DFT results

hybrid DFT (HSE06) run on NaOH·H2O in #61 finished: calculated bandgap = 6.26 eV
hybrid DFT (HSE06) run on F7GaMgNa2 weberite finished: calculated bandgap = 8.33 eV
hybrid DFT (HSE06) run on Sr2La2MgMnO8 in P4/mmm finished: calculated bandgap = 1.58 eV
hybrid DFT (HSE06) run on sodium strontium bismuth selenide NaSrBiSe3 in #11 finished: calculated bandgap = 2.21 eV
hybrid DFT (HSE06) run on cobalt manganese chromium oxide CoMnCr2O6 in #146 finished: calculated bandgap = 2.62 eV
hybrid DFT (HSE06) run on Rb2KWCl8 in P-1 finished: calculated bandgap = 1.36 eV
hybrid DFT (HSE06) run on copper iron rhodium selenide CuFeRh4Se8 in #216 finished: calculated bandgap = 0.95 eV
DFT (r2SCAN) run on MgAl6O10 in Cm finished: calculated bandgap = 3.66 eV
hybrid DFT (HSE06) run on ordered Cu4Se0.5S2.5 in #216 finished: calculated bandgap = 0.00 eV
r2SCAN+rVV10 run on AgSnTeSe4 in Imma finished: calculated bandgap = 0.00 eV
hybrid DFT (HSE06) run on W2MoSe4S2 in P3m1 finished: calculated bandgap = 0.72 eV
hybrid DFT (HSE06) run on zirconium oxide ZrO2 in #125 finished: calculated bandgap = 5.69 eV; vs expt.: ZrO2 (phase not stated): band gap 5.8 eV
hybrid DFT (HSE06) run on copper hafnium selenide Cu4HfSe4 in #121 finished: calculated bandgap = 2.44 eV
hybrid DFT (HSE06) run on C18H30N8NiO10 in #2 finished: calculated bandgap = 3.61 eV
r2SCAN+U run on AcMo(BO3)2 in R-3 finished: calculated bandgap = 4.00 eV
hybrid DFT (HSE06) run on B2MgO4 in #15 finished: calculated bandgap = 8.75 eV
DFT (r2SCAN) run on intermetallic Ba2SrCaNi in #123 finished: calculated bandgap = 0.00 eV
hybrid DFT (HSE06) run on CsBi in P21/c finished: calculated bandgap = 0.71 eV
hybrid DFT (HSE06) run on La2ONAt in C2/m finished: calculated bandgap = 2.98 eV
DFT (r2SCAN) run on intermetallic Ti6MoNi5 in #71 finished: calculated bandgap = 0.00 eV
hybrid DFT (HSE06) run on UO2Cl2 in Pnma finished: calculated bandgap = 3.43 eV
DFT (r2SCAN) run on intermetallic Ag14ZnSn in #38 finished: calculated bandgap = 0.00 eV
hybrid DFT (HSE06) run on F4MnSb in #141 finished: calculated bandgap = 1.50 eV
hybrid DFT (HSE06) run on scandium gallium molybdenum oxide ScGaMoO6 in #102 finished: calculated bandgap = 2.88 eV